DFT results

hexagonal Ta₂Mo₅C₃N₄ (#187), B substitutional on C (next to 3 Mo and 3 Ta), 16.7% B by HSE03 => DOS near E_F (about ±0.4 eV) 0.378 states/eV per atom
tetragonal ScZn₂Ge (#123), neutral Sc antisite on the Ge site, 32-atom cell by HSE => DOS near E_F (about ±0.4 eV) 0.327 states/eV per atom
tetragonal RuIrO₄ (#109) by MS-PBEl => DOS near E_F (about ±0.4 eV) 0.454 states/eV per atom
TiZr2TaSe8 (C2/m), neutral Se vacancy (site 3 of 4), 24-atom cell by HSE12s => DOS near E_F (about ±0.4 eV) 0.144 states/eV per atom
HfTiAg2 (P4mm), Mo substituting for Hf, 1 in 8 by r²SCAN => DOS near E_F (about ±0.4 eV) 0.579 states/eV per atom
monoclinic Sb₄Se₃ (#12), P substitutional on Se (site 3 of 3), 1 in 18 by vdW-DF2 => DOS near E_F (about ±0.4 eV) 0.144 states/eV per atom
orthorhombic Fe₃Co₃Ga₂ (#47) by HSE => DOS near E_F (about ±0.4 eV) 0.263 states/eV per atom, near-E_F spin polarization -5.36 %, maximum local spin moment 3.235 Bohr magnetons
rhombohedral VSb₃Se₈ (#166) by r²SCAN => DOS near E_F (about ±0.4 eV) 0.302 states/eV per atom, near-E_F spin polarization 10.22 %, maximum local spin moment 1.828 Bohr magnetons
orthorhombic SnSi₃CGe₃ (#25) by r2SCAN+D3(BJ) => DOS near E_F (about ±0.4 eV) 0.123 states/eV per atom
fcc platinum by BLYP => DOS near E_F (about ±0.4 eV) 1.526 states/eV per atom
monoclinic Ti₃W₅ (#12), neutral Ti antisite on the W site (next to 4 Ti and 4 W), 24-atom cell by TM => DOS near E_F (about ±0.4 eV) 1.063 states/eV per atom
tetragonal Pd₃Ge (#140) by MS-PBEl => DOS near E_F (about ±0.4 eV) 0.340 states/eV per atom
orthorhombic In₃Ga₃S₈ (#44), neutral Ga-site vacancy (6-fold site), 28-atom cell by r2SCAN+SOC => DOS near E_F (about ±0.4 eV) 0.096 states/eV per atom
Ti7VSi8 (Pmmm), Ge substituting for Si (next to 4 Si, 7 Ti and 1 V), 1 in 16 by HSE => DOS near E_F (about ±0.4 eV) 0.446 states/eV per atom
SrPd2Bi (R-3m), neutral Sr vacancy, 32-atom cell by HISS => DOS near E_F (about ±0.4 eV) 0.387 states/eV per atom
RhCu2In (I-4m2), neutral In-on-Rh antisite, 32-atom cell by r²SCAN => DOS near E_F (about ±0.4 eV) 0.361 states/eV per atom
super-Cmcm indium antimonide by HSE => DOS near E_F (about ±0.4 eV) 0.293 states/eV per atom
cubic SrAuBi (#216) by AM05 => DOS near E_F (about ±0.4 eV) 0.128 states/eV per atom
AgCoTe2 (R-3m) by HSE => DOS near E_F (about ±0.4 eV) 0.180 states/eV per atom
monoclinic Y₆AsBi₄Sb (#5) by r²SCAN => DOS near E_F (about ±0.4 eV) 0.127 states/eV per atom, formation energy referenced to the C2/m phases of Y₆AsSb₅ and Y₆AsBi₅ 1.395 meV per atom
hexagonal tricobalt nitride (#182), C substitutional on N, 1 in 6 by GGA-PBEsol => DOS near E_F (about ±0.4 eV) 1.254 states/eV per atom, near-E_F spin polarization -43.21 %, net spin magnetic moment per cell 14.82 Bohr magnetons, maximum local spin moment 0.880 Bohr magnetons
tetragonal Ti₄Fe₃Pd (#123), neutral Fe-site vacancy (site 2 of 3), 32-atom cell by TM => DOS near E_F (about ±0.4 eV) 0.805 states/eV per atom, near-E_F spin polarization 19.88 %, net spin magnetic moment per cell 3.419 Bohr magnetons, maximum local spin moment 1.157 Bohr magnetons
tetragonal Zr₂Pt₃NiSi₄ (#115) by SOGGA => DOS near E_F (about ±0.4 eV) 0.403 states/eV per atom
Hf3ZrZn2In5 (Pm) by r2SCAN+SOC => DOS near E_F (about ±0.4 eV) 0.370 states/eV per atom, formation energy referenced to the P2/m phases of Zr₄Zn₂In₅ and Hf₄Zn₂In₅ 2.622 meV per atom
Co2MgSi (Immm) by r²SCAN => DOS near E_F (about ±0.4 eV) 0.487 states/eV per atom, arithmetic mean of the Voigt and Reuss shear moduli 116.9 GPa, VRH Young's modulus 290.4 GPa, polycrystalline Poisson's ratio ν (Hill average) 0.242, longitudinal wave velocity of the polycrystalline aggregate 7.375 km/s, aggregate shear-wave velocity V_S 4.303 km/s
hexagonal Ag₂In (#189), Al substitutional on In (site 1 of 2), 1 in 9 by r²SCAN (remark: doubtful: the k-mesh, or the interpolation on it, may be too coarse) => DOS near E_F (about ±0.4 eV) 0.284 states/eV per atom
ZrV3Co2 (Fmm2) by r²SCAN => DOS near E_F (about ±0.4 eV) 1.084 states/eV per atom
monoclinic GaB₂As₂Sb (#8), neutral As-site vacancy, 30-atom cell by HSE12s (remark: doubtful: a label or description may not fit the structure that was computed) => DOS near E_F (about ±0.4 eV) 0.134 states/eV per atom
tetragonal Ru₃IrNiAl₅ (#99) by optB88-vdW => DOS near E_F (about ±0.4 eV) 0.493 states/eV per atom
trigonal Ta₄WC₂N₃ (#156) by r2SCAN+SOC => DOS near E_F (about ±0.4 eV) 0.274 states/eV per atom
hexagonal YNi₂Al₃ (#191), Si substitutional on Al (site 1 of 2), 1 in 18 by r²SCAN => DOS near E_F (about ±0.4 eV) 0.432 states/eV per atom
NbCo4Ni (F-43m) by HISS => DOS near E_F (about ±0.4 eV) 0.265 states/eV per atom, near-E_F spin polarization 12.17 %, maximum local spin moment 1.915 Bohr magnetons